compound & case & theory & remark & result \\
\hline
amorphous 2:1:1 indium-gallium-zinc oxide & O atom (of a hydroxyl; neighbours In at 2.10 Å (which has 5 O), In at 2.17 Å (5 O), In at 2.27 Å (6 O); H at 0.997 Å; 1.0 Å from the defect) at interstitial H (charge +1; as a hydroxyl; nearest metals In at 2.4 Å, In at 2.5 Å, Ga at 2.6 Å, In at 2.8 Å and In at 3.0 Å) & r2SCAN with a full core hole & such values missed their lab check; a learned potential made the glass & shift of the onset of the O K-edge absorption (relative to the same atom without the defect) 2.18 eV; shift of the centroid of the O K-edge absorption (relative to the same atom without the defect) 1.01 eV \\
amorphous In-Ga oxide (In:Ga = 2:1) & O atom (of a hydroxyl; neighbours In at 2.18 Å (which has 6 O), Ga at 2.24 Å (6 O), In at 2.25 Å (6 O); H at 0.979 Å; 0.98 Å from the defect) at interstitial H (charge +1; as a hydroxyl; nearest metals Ga at 2.6 Å, In at 2.7 Å, In at 2.8 Å, In at 2.8 Å and Ga at 3.1 Å) & LAK with a full core hole on r2SCAN geometries & such values missed their lab check; a learned potential made the glass & shift of the onset of the O K-edge absorption (relative to the same atom without the defect) 2.52 eV; shift of the centroid of the O K-edge absorption (relative to the same atom without the defect) 0.83 eV \\
amorphous Ga-Zn oxide (Ga:Zn = 1:2) & O atom (neighbours Zn at 1.95 Å (which has 3 O), Zn at 1.99 Å (4 O), Ga at 2.06 Å (5 O), Zn at 2.11 Å (5 O); 2.63 Å from the defect) at an O vacancy (charge +2; the missing O was bonded to 4 Zn; nearest metals Zn at 2.2 Å, Zn at 2.6 Å, Zn at 2.8 Å, Ga at 3.1 Å and Zn at 3.3 Å) & LAK with a full core hole on r2SCAN geometries & such values missed their lab check; a learned potential made the glass; includes a lasting rearrangement of the glass & shift of the onset of the O K-edge absorption (relative to the same atom without the defect) -0.39 eV; shift of the centroid of the O K-edge absorption (relative to the same atom without the defect) -0.25 eV \\
non-crystalline In-Zn oxide of metal composition In:Zn = 1:5 & O atom (of a hydroxyl; neighbours Zn at 2.04 Å (which has 4 O), Zn at 2.05 Å (4 O), In at 2.14 Å (5 O); H at 0.979 Å; 0.98 Å from the defect) at interstitial H (charge +1; as a hydroxyl; nearest metals In at 2.5 Å, Zn at 2.5 Å, Zn at 2.6 Å, Zn at 2.8 Å and Zn at 2.8 Å) & r2SCAN with a full core hole & such values missed their lab check; a learned potential made the glass; includes a lasting rearrangement of the glass & shift of the onset of the O K-edge absorption (relative to the same atom without the defect) 2.07 eV; shift of the centroid of the O K-edge absorption (relative to the same atom without the defect) 1.07 eV \\
non-crystalline In-Zn oxide of metal composition In:Zn = 5:1 & O atom (neighbours Zn at 2.01 Å (which has 3 O), In at 2.05 Å (6 O), Zn at 2.09 Å (4 O), In at 2.18 Å (6 O); 2.76 Å from the defect) at an O vacancy (charge 0; the missing O was bonded to 1 In and 2 Zn; nearest metals Zn at 1.6 Å, Zn at 1.6 Å, In at 1.8 Å, In at 3.1 Å and In at 3.6 Å) & r2SCAN with half a core hole & such values missed their lab check; a learned potential made the glass & shift of the onset of the O K-edge absorption (relative to the same atom without the defect) -0.28 eV; shift of the centroid of the O K-edge absorption (relative to the same atom without the defect) -0.10 eV \\
amorphous InGaZnO4 of low density (5.24 g/cm³) & O atom (of a hydroxyl; neighbours Zn at 1.91 Å (which has 3 O), Zn at 1.95 Å (4 O); H at 0.968 Å; 0.97 Å from the defect) at interstitial H (charge +1; as a hydroxyl; nearest metals Zn at 2.5 Å, Zn at 2.6 Å, Ga at 3.3 Å, Zn at 3.4 Å and In at 3.4 Å) & r2SCAN with half a core hole & such values missed their lab check; a learned potential made the glass; includes a lasting rearrangement of the glass & shift of the onset of the O K-edge absorption (relative to the same atom without the defect) 2.60 eV; shift of the centroid of the O K-edge absorption (relative to the same atom without the defect) 1.65 eV \\
amorphous In-Ga-Zn oxide (In:Ga:Zn = 3:1:1) & O atom (of a hydroxyl; neighbours Zn at 1.96 Å (which has 4 O), Zn at 2.06 Å (4 O), In at 2.22 Å (6 O); H at 0.984 Å; 0.98 Å from the defect) at interstitial H (charge +1; as a hydroxyl; nearest metals Zn at 2.4 Å, Zn at 2.4 Å, In at 2.7 Å, In at 2.9 Å and Ga at 3.0 Å) & r2SCAN with a full core hole & such values missed their lab check; a learned potential made the glass & shift of the onset of the O K-edge absorption (relative to the same atom without the defect) 2.07 eV; shift of the centroid of the O K-edge absorption (relative to the same atom without the defect) 1.00 eV \\
amorphous In-Zn oxide (In:Zn = 1:2) & O atom (of a hydroxyl; neighbours Zn at 2.02 Å (which has 4 O), In at 2.15 Å (6 O), In at 2.26 Å (6 O); H at 1.003 Å; 1.0 Å from the defect) at interstitial H (charge +1; as a hydroxyl; nearest metals Zn at 2.2 Å, Zn at 2.5 Å, In at 2.6 Å, In at 2.6 Å and In at 2.8 Å) & r2SCAN with half a core hole & such values missed their lab check; a learned potential made the glass & shift of the onset of the O K-edge absorption (relative to the same atom without the defect) 2.17 eV; shift of the centroid of the O K-edge absorption (relative to the same atom without the defect) 1.45 eV \\
amorphous In-Ga oxide (In:Ga = 1:5) & O atom (neighbours Ga at 1.79 Å (which has 4 O), Ga at 1.82 Å (4 O); 3.7 Å from the defect) at an O vacancy (charge +2; the missing O was bonded to 4 Ga; nearest metals Ga at 2.2 Å, Ga at 2.2 Å, Ga at 2.5 Å, Ga at 2.7 Å and Ga at 3.5 Å) & r2SCAN with half a core hole & such values missed their lab check; a learned potential made the glass & shift of the onset of the O K-edge absorption (relative to the same atom without the defect) -1.24 eV; shift of the centroid of the O K-edge absorption (relative to the same atom without the defect) -0.75 eV \\
amorphous In-Ga-Zn oxide (In:Ga:Zn = 1:4:1) & O atom (neighbours Ga at 1.83 Å (which has 4 O), Ga at 1.97 Å (5 O), In at 2.16 Å (5 O); 3.82 Å from the defect) at an O vacancy (charge 0; the missing O was bonded to 1 Ga and 2 Zn; nearest metals Zn at 1.5 Å, Ga at 1.7 Å, Zn at 1.9 Å, Ga at 3.2 Å and In at 3.6 Å) & r2SCAN with half a core hole & such values missed their lab check; a learned potential made the glass; includes a lasting rearrangement of the glass & shift of the onset of the O K-edge absorption (relative to the same atom without the defect) -0.64 eV; shift of the centroid of the O K-edge absorption (relative to the same atom without the defect) -0.23 eV \\
amorphous In-Ga oxide (In:Ga = 1:1) & O atom (neighbours Ga at 1.87 Å (which has 5 O), In at 2.09 Å (5 O), In at 2.12 Å (5 O); 2.28 Å from the defect) at an O vacancy (charge +2; the missing O was bonded to 2 In and 2 Ga; nearest metals Ga at 2.0 Å, Ga at 2.1 Å, In at 2.4 Å, In at 2.5 Å and Ga at 3.2 Å) & r2SCAN with half a core hole & such values missed their lab check; a learned potential made the glass & shift of the onset of the O K-edge absorption (relative to the same atom without the defect) 0.34 eV; shift of the centroid of the O K-edge absorption (relative to the same atom without the defect) -0.12 eV \\
amorphous Ga-Zn oxide (Ga:Zn = 2:1) & O atom (of a hydroxyl; neighbours Zn at 2.03 Å (which has 4 O), Ga at 2.09 Å (5 O), Zn at 2.09 Å (4 O); H at 0.973 Å; 0.97 Å from the defect) at interstitial H (charge +1; as a hydroxyl; nearest metals Ga at 2.3 Å, Zn at 2.5 Å, Zn at 2.5 Å, Ga at 2.9 Å and Ga at 3.1 Å) & LAK with a full core hole on r2SCAN geometries & such values missed their lab check; a learned potential made the glass & shift of the onset of the O K-edge absorption (relative to the same atom without the defect) 1.44 eV; shift of the centroid of the O K-edge absorption (relative to the same atom without the defect) 0.67 eV \\
amorphous In-Ga-Zn oxide (In:Ga:Zn = 2:1:3) & O atom (neighbours Zn at 1.90 Å (which has 2 O), Zn at 1.96 Å (4 O), Zn at 2.03 Å (5 O), Zn at 2.08 Å (4 O); 2.83 Å from the defect) at an O vacancy (charge 0; the missing O was bonded to 1 In and 2 Zn; nearest metals Zn at 1.2 Å, In at 1.8 Å, Zn at 2.5 Å, Zn at 3.3 Å and Zn at 3.3 Å) & LAK with a full core hole on r2SCAN geometries & such values missed their lab check; a learned potential made the glass & shift of the onset of the O K-edge absorption (relative to the same atom without the defect) -0.40 eV; shift of the centroid of the O K-edge absorption (relative to the same atom without the defect) 0.00 eV \\
amorphous 3:1:2 indium-gallium-zinc oxide & O atom (of a hydroxyl; neighbours In at 2.21 Å (which has 5 O), In at 2.26 Å (6 O), In at 2.37 Å (6 O); H at 0.966 Å; 0.97 Å from the defect) at interstitial H (charge +1; as a hydroxyl; nearest metals Ga at 2.7 Å, In at 2.8 Å, In at 2.8 Å, In at 2.8 Å and Zn at 2.9 Å) & LAK with a full core hole on r2SCAN geometries & such values missed their lab check; a learned potential made the glass; includes a lasting rearrangement of the glass & shift of the onset of the O K-edge absorption (relative to the same atom without the defect) 0.94 eV; shift of the centroid of the O K-edge absorption (relative to the same atom without the defect) 0.97 eV \\
amorphous 3:2:1 indium-gallium-zinc oxide & O atom (neighbours Ga at 2.08 Å (which has 4 O), In at 2.09 Å (5 O), In at 2.14 Å (5 O), In at 2.50 Å (6 O); 2.47 Å from the defect) at an O vacancy (charge +2; the missing O was bonded to 1 In, 1 Ga and 1 Zn; nearest metals Ga at 2.2 Å, In at 2.5 Å, Zn at 2.6 Å, In at 3.1 Å and Ga at 3.5 Å) & r2SCAN with half a core hole & such values missed their lab check; a learned potential made the glass & shift of the onset of the O K-edge absorption (relative to the same atom without the defect) 0.01 eV; shift of the centroid of the O K-edge absorption (relative to the same atom without the defect) -0.13 eV \\
amorphous 1:1:2 indium-gallium-zinc oxide & O atom (of a hydroxyl; neighbours Zn at 1.94 Å (which has 4 O), Zn at 2.14 Å (5 O), Zn at 2.16 Å (4 O); H at 0.967 Å; 0.97 Å from the defect) at interstitial H (charge +1; as a hydroxyl; nearest metals Zn at 2.5 Å, Zn at 2.6 Å, Zn at 2.6 Å, Zn at 2.9 Å and Zn at 3.0 Å) & r2SCAN with a full core hole & such values missed their lab check; a learned potential made the glass; includes a lasting rearrangement of the glass & shift of the onset of the O K-edge absorption (relative to the same atom without the defect) 1.15 eV; shift of the centroid of the O K-edge absorption (relative to the same atom without the defect) 1.07 eV \\
amorphous 1:3:6 indium-gallium-zinc oxide & O atom (of a hydroxyl; neighbours Zn at 2.05 Å (which has 4 O), Zn at 2.06 Å (4 O), Zn at 2.09 Å (4 O); H at 1.005 Å; 1.0 Å from the defect) at interstitial H (charge +1; as a hydroxyl; nearest metals Zn at 2.3 Å, Zn at 2.4 Å, Zn at 2.8 Å, Zn at 2.9 Å and In at 2.9 Å) & LAK with a full core hole on r2SCAN geometries & such values missed their lab check; a learned potential made the glass & shift of the onset of the O K-edge absorption (relative to the same atom without the defect) 1.72 eV; shift of the centroid of the O K-edge absorption (relative to the same atom without the defect) 1.01 eV \\
amorphous 1:3:2 indium-gallium-zinc oxide & O atom (neighbours Ga at 1.94 Å (which has 4 O), Zn at 1.98 Å (4 O), Ga at 1.99 Å (6 O); 2.19 Å from the defect) at an O vacancy (charge 0; the missing O was bonded to 3 Ga; nearest metals Ga at 1.6 Å, Ga at 2.5 Å, Zn at 2.6 Å, Ga at 2.6 Å and Ga at 3.3 Å) & r2SCAN with half a core hole & such values missed their lab check; a learned potential made the glass & shift of the onset of the O K-edge absorption (relative to the same atom without the defect) 0.15 eV; shift of the centroid of the O K-edge absorption (relative to the same atom without the defect) 0.05 eV \\
amorphous 1:2:1 indium-gallium-zinc oxide & O atom (neighbours Ga at 1.81 Å (which has 4 O), In at 2.07 Å (4 O), In at 2.42 Å (6 O); 2.03 Å from the defect) at an O vacancy (charge +2; the missing O was bonded to 1 In and 2 Ga; nearest metals Ga at 2.0 Å, In at 2.4 Å, Ga at 3.0 Å, Ga at 3.1 Å and Ga at 3.2 Å) & r2SCAN with half a core hole & such values missed their lab check; a learned potential made the glass & shift of the onset of the O K-edge absorption (relative to the same atom without the defect) -0.06 eV; shift of the centroid of the O K-edge absorption (relative to the same atom without the defect) -0.12 eV \\
Ga2O3 (amorphous) & O atom (of those within 4 Å) whose 1s level changes most at an O vacancy (charge +2) & r2SCAN with half a core hole & such values missed their lab check; a learned potential made the glass; some sites aren't minima in HSE06; some sites include a lasting rearrangement of the glass & shift of the onset of the O K-edge absorption (relative to the same atom without the defect, mean over 39 sites) -0.06 eV; shift of the onset of the O K-edge absorption (relative to the same atom without the defect, lowest of 39 sites) -2.34 eV; shift of the onset of the O K-edge absorption (relative to the same atom without the defect, highest of 39 sites) 0.92 eV; scatter (1σ) of the shift of the onset of the O K-edge absorption (over 39 sites) 0.59 eV; shift of the onset of the O K-edge absorption (relative to the same atom without the defect, mean over the 34 sites where it's bonded to 3 Ga) 0.07 eV; shift of the onset of the O K-edge absorption (relative to the same atom without the defect, mean over the 3 sites where it's bonded to 4 Ga) -0.45 eV \\
non-crystalline Ga-Zn oxide of metal composition Ga:Zn = 1:1 & O atom (of a hydroxyl; neighbours Zn at 1.96 Å (which has 4 O), Zn at 2.04 Å (4 O), Zn at 2.12 Å (4 O); H at 0.979 Å; 0.98 Å from the defect) at interstitial H (charge +1; as a hydroxyl; nearest metals Zn at 2.4 Å, Zn at 2.4 Å, Zn at 2.6 Å, Ga at 2.7 Å and Zn at 2.7 Å) & r2SCAN with half a core hole & such values missed their lab check; a learned potential made the glass; includes a lasting rearrangement of the glass & shift of the onset of the O K-edge absorption (relative to the same atom without the defect) 1.87 eV; shift of the centroid of the O K-edge absorption (relative to the same atom without the defect) 1.72 eV \\
non-crystalline Ga-Zn oxide of metal composition Ga:Zn = 5:1 & O atom (neighbours Ga at 1.85 Å (which has 4 O), Ga at 1.88 Å (4 O), Ga at 1.93 Å (4 O); 2.43 Å from the defect) at an O vacancy (charge +2; the missing O was bonded to 3 Ga; nearest metals Ga at 2.0 Å, Ga at 2.1 Å, Ga at 2.7 Å, Ga at 2.7 Å and Zn at 3.2 Å) & r2SCAN with half a core hole & such values missed their lab check; a learned potential made the glass & shift of the onset of the O K-edge absorption (relative to the same atom without the defect) -0.18 eV; shift of the centroid of the O K-edge absorption (relative to the same atom without the defect) -0.14 eV \\
amorphous 2:1:2 indium-gallium-zinc oxide & O atom (of a hydroxyl; neighbours Zn at 1.96 Å (which has 4 O), Zn at 1.96 Å (4 O), Zn at 2.19 Å (5 O); H at 0.978 Å; 0.98 Å from the defect) at interstitial H (charge +1; as a hydroxyl; nearest metals Zn at 2.4 Å, Zn at 2.5 Å, Zn at 2.5 Å, In at 2.6 Å and In at 3.0 Å) & r2SCAN with half a core hole & such values missed their lab check; a learned potential made the glass; includes a lasting rearrangement of the glass & shift of the onset of the O K-edge absorption (relative to the same atom without the defect) 2.67 eV; shift of the centroid of the O K-edge absorption (relative to the same atom without the defect) 1.55 eV \\
amorphous In-Ga-Zn oxide (In:Ga:Zn = 10:1:1) & O atom (neighbours Ga at 1.82 Å (which has 4 O), In at 2.08 Å (4 O), In at 2.17 Å (5 O); 2.42 Å from the defect) at an O vacancy (charge +2; the missing O was bonded to 3 In and 1 Ga; nearest metals Ga at 2.2 Å, In at 2.3 Å, In at 2.8 Å and Ga at 3.9 Å) & r2SCAN with a full core hole & such values missed their lab check; a learned potential made the glass; includes a lasting rearrangement of the glass & shift of the onset of the O K-edge absorption (relative to the same atom without the defect) -0.14 eV; shift of the centroid of the O K-edge absorption (relative to the same atom without the defect) -0.24 eV \\
amorphous 2:3:1 indium-gallium-zinc oxide & O atom (neighbours Ga at 1.88 Å (which has 4 O), In at 2.05 Å (5 O), In at 2.36 Å (7 O), In at 2.44 Å (6 O); 2.31 Å from the defect) at an O vacancy (charge +2; the missing O was bonded to 3 In and 1 Ga; nearest metals In at 2.4 Å, In at 2.4 Å, In at 2.5 Å, Ga at 2.6 Å and Ga at 2.6 Å) & LAK with a full core hole on r2SCAN geometries & such values missed their lab check; a learned potential made the glass; includes a lasting rearrangement of the glass & shift of the onset of the O K-edge absorption (relative to the same atom without the defect) -0.18 eV; shift of the centroid of the O K-edge absorption (relative to the same atom without the defect) 0.07 eV \\
non-crystalline Ga-Zn oxide of metal composition Ga:Zn = 1:5 & O atom (of a hydroxyl; neighbours Zn at 1.98 Å (which has 4 O), Zn at 2.07 Å (5 O), Zn at 2.40 Å (5 O); H at 0.977 Å; 0.98 Å from the defect) at interstitial H (charge +1; as a hydroxyl; nearest metals Zn at 2.4 Å, Zn at 2.5 Å, Zn at 2.6 Å, Zn at 2.8 Å and Zn at 2.8 Å) & r2SCAN with a full core hole & such values missed their lab check; a learned potential made the glass & shift of the onset of the O K-edge absorption (relative to the same atom without the defect) 1.54 eV; shift of the centroid of the O K-edge absorption (relative to the same atom without the defect) 0.72 eV \\